Computed values

The reaction O-[C5H13O2Si]* + MoOCl4 → O-MoCl4(O[C5H13O2Si])* at a full inhibitor layer of trimethoxy(propyl)silane (bound by Si(nPr)(OMe)3 + H* → SiC5H13O2* + CH4O; 2.8 per nm²), less one molecule per cell, on amorphous SiO2 with 4.1 OH per nm² (1.45 nm² cell) was studied in HSE06-D3(BJ)//r2SCAN+rVV10 (remark: not checked against measurements; one patch of a glass that a learned potential made; the slab has a lower form), where its final-state energy with products adsorbed, relative to reactants at infinite separation equals 0.09 eV.
Within r2SCAN+rVV10//rev-vdW-DF2, the surface reaction CHC(O)CF2O_ads → CHC(CF2)O_ads + O_ads on single-crystal Cu(111) (remark: not checked against measurements) is found to have a ΔE of reaction with adsorbates at infinite separation of 1.47 eV.
Within r2SCAN+rVV10//rev-vdW-DF2, the surface reaction CH2OH_ads → HCHO_ads + H_ads on single-crystal Mo(110) (remark: not checked against measurements) is found to have a ΔE of reaction with adsorbates at infinite separation of -1.35 eV.
the elementary step SiFN(CH3)2* + * → SiN(CH3)2* + F* on tetragonal MoSi2(112) with Si termination was studied in rev-vdW-DF2 (remark: not checked against measurements; the surface itself rearranges), where its ΔE of reaction with adsorbates at infinite separation equals -0.03 eV.
Within rev-vdW-DF2, the reaction Rh(C2H4)(acac)* → Rh(acac)* + C2H4* on Rh(111) (acac: acetylacetonate) (remark: this method puts whole depositions too far uphill) is found to have a ΔE of reaction with adsorbates at infinite separation of 0.23 eV.
the reaction SiCl* → Cl* + Si* on Si-terminated ZrSi2(021) (axes c < a < b) was studied in rev-vdW-DF2 (remark: not checked against measurements), where its ΔE of reaction with adsorbates at infinite separation equals -0.39 eV.
Within HSE06-D3(BJ)//r2SCAN+rVV10, the reaction Ru(CO)3(dmbd·H)* + H2 → RuH(CO)3(dmbd·H)* + H* (with that H on an atom that held the fragment) on amorphous Ta2O5 with 4.7 OH per nm², carrying the product of O-H* + Ru(dmbd)(CO)3 → O-Ru(CO)3(dmbd·H)* (1.27 nm² cell) (remark: not checked against measurements; a product has no bond to the surface, and might desorb; one patch of a glass that a learned potential made; other bonds change too; the precursor's own reaction is doubtful; the slab has a lower form) is found to have a final-state energy with products adsorbed, relative to reactants at infinite separation of -0.32 eV.
the surface reaction Ti(NH3)Br3(ads) → Ti(HBr)(NH2)Br2(ads) on TiN(100) with N/Ti termination was studied in RPBE//rev-vdW-DF2 (remark: this method puts whole depositions too far uphill), where its ΔE of reaction with adsorbates at infinite separation equals 1.28 eV.
Within RPBE//rev-vdW-DF2, the reaction hfac* + CH3CH2OH* → Hhfac* + CH3CH2O* on Ir(111) (Hhfac: hexafluoroacetylacetone (enol), hfac: hexafluoroacetylacetonate) (remark: not checked against measurements) is found to have a ΔE of reaction with adsorbates at infinite separation of 0.21 eV.
The reaction [C8H20NSi]* + Hf(NMe2)4 → NMe2* + [C8H20NSi]Hf(NMe2)3* (Hf(NMe2)4 = tetrakis(dimethylamido)hafnium) at a full inhibitor layer of butyl(dimethylamino)dimethylsilane (bound by SiMe2(nBu)(NMe2) → SiC8H20N* + ½ H2; 2.0 per nm²), less one molecule per cell, on bare W(110) slab (A = 1.48 nm² per cell) was studied in optB88-vdW//r2SCAN+rVV10 (remark: not checked against measurements), where its final-state energy with products adsorbed, relative to reactants at infinite separation equals -0.41 eV.
BHOC(CH3)(CHC(CH3)(O))* → acac* + BH* on Ru(10-15) (acac: acetylacetonate) was studied in rev-vdW-DF2 (remark: not checked against measurements), where its ΔE of reaction with adsorbates at infinite separation equals -0.12 eV.
the reaction SiClF3* → SiF3* + Cl* on Si-terminated tetragonal WSi2(112) was studied in RPBE//rev-vdW-DF2 (remark: not checked against measurements), where its ΔE of reaction with adsorbates at infinite separation equals -1.23 eV.
Within r2SCAN+rVV10, the etch step (*NH)2(*O)Si(OH) + HF(g) → (*NH)2(*O)SiF + H2O(g) (HF replacing OH, with a neighbouring group of the surface as the proton's relay) on amorphous Si2N2O surface bearing 1.7 NH2 groups, 3.4 OH groups and 3.4 NH groups per square nanometer (Si site with initial bond lengths Si-O 1.62, 1.66 Å and Si-N 1.70, 1.73 Å, breaking the 1.62 Å bond, 1.18 nm² cell) (remark: not checked against measurements; its edge-sharing tetrahedra may be unusually reactive; one patch of a glass that a learned potential made; one site of one small amorphous model; the surface is metastable, as it has a lower form) is found to have a ΣE(isolated products) − ΣE(isolated reactants) of -0.28 eV.
Within r2SCAN+rVV10, the reaction SiH3(g) + Cl* → SiH3Cl(g) (abstraction by a radical) at a surface Si atom that is rebonded to a step on stepped Cl-covered Si(001)-(2×1) with SB steps of the rebonded type (A = 4.73 nm² per surface cell) (remark: not checked against measurements) is found to have an energy change on going from the separated reactants to the separated products of -0.49 eV, a ΔE_rxn from the separated reactants to the adsorbed products, prior to desorption of -0.86 eV and a product desorption energy of 0.37 eV.
Within r2SCAN+rVV10//rev-vdW-DF2, CH3CH* dissociation to CH3C* + H* over the Ru/Si-terminated CsCl-type RuSi(110) slab (remark: not checked against measurements) is found to have a ΔE of reaction with adsorbates at infinite separation of -0.10 eV.
Within rev-vdW-DF2, the reaction SiF3* → SiF2* + F* on Si/Ti-terminated C54-TiSi2(131) (axes a < b < c) (remark: not checked against measurements) is found to have a ΔE of reaction with adsorbates at infinite separation of -0.44 eV.